Computed values

Q: What does harmonic transition-state theory on r2SCAN+rVV10//rev-vdW-DF2 give for the reaction MoO2Br2* → MoO2Br* + Br* on Si-terminated tetragonal MoSi2(112) precovered with 4.0 N(CH3)2 per nm² (1.24 nm² cell) (remark: the same calculation in rev-vdW-DF2 missed its lab check on clean surfaces' barriers; the surface itself rearranges; the saddle has no imaginary mode on a rigid slab; may be too fast, as any rise to the separated fragments isn't counted)?
A: The log10 of the forward rate constant in s⁻¹ (200 °C) is 8.9, the log10 of the forward rate constant in s⁻¹ (300 °C) is 9.5 and the log10 of the forward rate constant in s⁻¹ (400 °C) is 10.0.

Task: estimate the harmonic transition-state theory on RPBE//rev-vdW-DF2 result for the reaction IrCl(CO)3* → IrCl(CO)2* + CO* on Si-terminated IrSi(011) (axes b < a < c) precovered with 7.6 Si per nm² (slab cell with a surface area of 1.57 nm²) (remark: an adsorbed state may be short-lived; it may split as it lands; only an estimate, as no saddle converged; may be too fast, as any rise to the separated fragments isn't counted).
Answer: log10 of the forward rate constant in s⁻¹ (200 °C) 11.6, log10 of the forward rate constant in s⁻¹ (300 °C) 12.3 and log10 of the forward rate constant in s⁻¹ (400 °C) 12.8

Task: estimate the harmonic transition-state theory on optB88-vdW//rev-vdW-DF2 result for the elementary step Ni(cyclo[CCHCHCHCH])(CH2CHCH2)* → Ni(CH2CHCH2)* + cyclo[CCHCHCHCH]* over Ni2Al3(10-11) with Al termination (remark: the same calculation in rev-vdW-DF2 missed its lab check on barriers; an adsorbate's ring lies on the surface, and has nearly left its metal).
Answer: log10 of the forward rate constant in s⁻¹ (200 °C) 9.7, log10 of the forward rate constant in s⁻¹ (300 °C) 10.3 and log10 of the forward rate constant in s⁻¹ (400 °C) 10.7

Q: What does harmonic transition-state theory on optB88-vdW//rev-vdW-DF2 give for the reaction MoI4* → MoI3* + I* on Mo(110) precovered with 3.6 C2H5 per nm² (1.12 nm² cell) (remark: the same calculation in rev-vdW-DF2 missed its lab check on clean surfaces' barriers; an adsorbed state may be short-lived; it may split as it lands; the barrier may be too high, as the path starts above the reactants' lowest state; the saddle has no imaginary mode on a rigid slab; the layer rearranges into a higher form than its reference, and a lower one may exist; may be too fast, as any rise to the separated fragments isn't counted)?
A: The log10 of the forward rate constant in s⁻¹ (200 °C) is 10.3, the log10 of the forward rate constant in s⁻¹ (300 °C) is 10.7 and the log10 of the forward rate constant in s⁻¹ (400 °C) is 11.0.

Q: What does harmonic transition-state theory on r2SCAN+rVV10//rev-vdW-DF2 give for the reaction Ir(cod)(Cp)* → Ir(cod)* + (Cp)* on Ir(211) precovered with 7.7 NH per nm² (1.82 nm² cell, cod: 1,5-cyclooctadiene) (remark: the same calculation in rev-vdW-DF2 missed its lab check on clean surfaces' barriers; an adsorbate's ring lies on the surface, and has nearly left its metal; a lower path may have been missed; DFT didn't follow the whole path; may be too fast, as any rise to the separated fragments isn't counted)?
A: The log10 of the forward rate constant in s⁻¹ (200 °C) is -9.7, the log10 of the forward rate constant in s⁻¹ (300 °C) is -5.6 and the log10 of the forward rate constant in s⁻¹ (400 °C) is -2.6.

Q: What does harmonic transition-state theory on RPBE//rev-vdW-DF2 give for the reaction cyclo[C(CH3)CH2CH2CH2CH]* → cyclo[C(CH3)CH2CH2CHCH]* + H* on Al-terminated D023-ZrAl3(110) (remark: the reactant is unbound in this method, so this means little)?
A: The log10 of the forward rate constant in s⁻¹ (200 °C) is 2.4, the log10 of the forward rate constant in s⁻¹ (300 °C) is 4.3 and the log10 of the forward rate constant in s⁻¹ (400 °C) is 5.6.

Task: estimate the harmonic transition-state theory on rev-vdW-DF2 result for the reaction Ru(cymene)(chd)* → Ru(chd)* + cymene* on Ru(0001) precovered with 5.0 H per nm² (1.59 nm² cell, chd: 1,3-cyclohexadiene, cymene: p-cymene) (remark: this method missed its lab check on clean surfaces' barriers; the search may have missed a lower arrangement of the layer; DFT didn't follow the whole path; may be too fast, as any rise to the separated fragments isn't counted).
Answer: log10 of the forward rate constant in s⁻¹ (200 °C) 2.3, log10 of the forward rate constant in s⁻¹ (300 °C) 4.1 and log10 of the forward rate constant in s⁻¹ (400 °C) 5.5

Q: What does harmonic transition-state theory on optB88-vdW//rev-vdW-DF2 give for the reaction AlH3(N(CH3)3)* → AlH3* + N(CH3)3* on Al-terminated Al3Ti(110) precovered with 7.1 CH3 per nm² (slab cell with a surface area of 1.4 nm²) (remark: the same calculation in rev-vdW-DF2 missed its lab check on clean surfaces' barriers; an adsorbed state may be short-lived; the layer has a lower arrangement that the search missed; the search may have missed a lower arrangement of the layer; the layer is metastable; may be too fast, as any rise to the separated fragments isn't counted)?
A: The log10 of the forward rate constant in s⁻¹ (200 °C) is 11.1, the log10 of the forward rate constant in s⁻¹ (300 °C) is 11.6 and the log10 of the forward rate constant in s⁻¹ (400 °C) is 11.9.

Q: What does harmonic transition-state theory on optB88-vdW//rev-vdW-DF2 give for the surface dissociation step CH3CH(CH3)NH2* + * → CH3CH(CH3)NH* + H* on Co/Si-terminated CoSi2(110) (remark: the same calculation in rev-vdW-DF2 missed its lab check on barriers)?
A: The log10 of the forward rate constant in s⁻¹ (200 °C) is 4.7, the log10 of the forward rate constant in s⁻¹ (300 °C) is 6.2, the log10 of the forward rate constant in s⁻¹ (400 °C) is 7.2, the log10 of the backward rate constant in s⁻¹ (300 °C, per site at unit coverages) is 2.0 and the log10 of the reaction probability per collision from the gas (300 °C) is -0.2.

Q: What does harmonic transition-state theory on r2SCAN+rVV10//rev-vdW-DF2 give for SiH4* → SiH3* + H* on Si-terminated PtSi(011) (b < a < c) with 5.7 F nm⁻² preadsorbed (slab cell with a surface area of 1.58 nm²) (remark: the same calculation in rev-vdW-DF2 missed its lab check on clean surfaces' barriers; the surface itself rearranges; the layer rearranges into a lower form than its reference; it may split as it lands; the layer has a lower arrangement that the search missed; counts from the reactant's rearranged layer)?
A: The log10 of the forward rate constant in s⁻¹ (200 °C) is 6.1, the log10 of the forward rate constant in s⁻¹ (300 °C) is 7.0 and the log10 of the forward rate constant in s⁻¹ (400 °C) is 7.6.

Q: What does harmonic transition-state theory on optB88-vdW//rev-vdW-DF2 give for the loss of one F atom from adsorbed CFO to the Rh(100) surface, leaving CO* and F* (remark: the same calculation in rev-vdW-DF2 missed its lab check on barriers; the saddle is mainly another motion than the bond's breaking)?
A: The log10 of the forward rate constant in s⁻¹ (200 °C) is 8.9, the log10 of the forward rate constant in s⁻¹ (300 °C) is 9.8, the log10 of the forward rate constant in s⁻¹ (400 °C) is 10.4 and the log10 of the backward rate constant in s⁻¹ (300 °C, per site at unit coverages) is 1.0.

Q: What does harmonic transition-state theory on optB88-vdW//rev-vdW-DF2 give for the reaction TiCp2* + H* → Ti(Cp)* + CpH* on Si-terminated C49-TiSi2(021) (axes a < c < b) (remark: the same calculation in rev-vdW-DF2 missed its lab check on barriers; the surface itself rearranges; the saddle is only one stage's, and another may be higher; DFT didn't follow the whole path)?
A: The log10 of the forward rate constant in s⁻¹ (200 °C, per site at unit coverages) is 1.6, the log10 of the forward rate constant in s⁻¹ (300 °C, per site at unit coverages) is 3.5 and the log10 of the forward rate constant in s⁻¹ (400 °C, per site at unit coverages) is 4.9.